{"compound": "CuSr2Ge", "space_group": "R3m, #160", "method": "DFT (LDA)", "formation energy [eV/atom]": -0.38}
{"compound": "PtCo2Ti", "space_group": "P4/mmm, #123", "system": "(001) in-plane biaxial strain of -0.75%", "method": "PBEsol+SOC", "magnetic moment [μB/atom]": 0.44}